Computed values

elementary step RuCl₂(CO)₃* → RuCl(CO)₃* + Cl* on RuSi(110) (CsCl structure, Ru/Si termination) precovered with 14.4 Si nm⁻², 0.97 nm² cell / rev-vdW-DF2 (remark: the surface itself rearranges) / Ru-Cl distance in the transition state (breaking bond): 2.76 Å / magnitude of the transition state's imaginary frequency (rigid slab): 49 cm-1 / net Bader charge on the adsorbate in the transition state: -0.72 e / zero-point correction to the forward barrier: -0.02 eV